Computed values

| crystal | space group | system | functional | remark | ionization potential [eV] | expt. |
|---|---|---|---|---|---|---|
| alpha-vanadium(V) oxide | - | (010) surface, 11.5 Å film | DFT-PBEsol | - | 6.7 | - |
| Tl3AsSe2S | Cm | (010) surface, 9.6 Å film | DFT-PBE | - | 4.6 | - |
| In2AlAs2Sb | Imm2, orthorhombic | (010) surface, 8.6 Å film | HSE06@PBE | - | 5.0 | - |
| GaS | R-3m | sheet, 2 layers | r2SCAN+rVV10 | - | 6.1 | GaS (P63/mmc): ionisation energy 6.5 eV |
| GeBi2Te4 | R3m, rhombohedral | 2D sheet, 1 layer | DFT (LDA) | doubtful | 4.9 | - |
| LiBGeO4 | I-4, tetragonal | (100) surface, 9.0 Å film | DFT-HSE06 | - | 8.4 | - |
| Sn3Se3S2O | - | 2D sheet | r2SCAN+D3(BJ) | - | 6.5 | - |
| elpasolite Rb2KCrF6 | - | (110) surface, 6.3 Å film | PW91 | - | 3.8 | - |
| Bi2O3 (bismuth(III) oxide) | R-3c, rhombohedral | (0001) surface, 4.6 Å film | DFT-PBEsol | - | 4.6 | - |
| ordered W0.5Mo0.5Se2 | Pmmn, orthorhombic | 2D sheet, 3 layers | HSE06@PBE | - | 5.0 | - |
| Na2PtC2 | P-3m1, trigonal | (11-20) surface, 9.1 Å film | DFT-r2SCAN | - | 3.4 | - |
| InGaPAs | R3m, rhombohedral | (11-20) surface, 6.2 Å film | HSE06@PBE | - | 5.5 | - |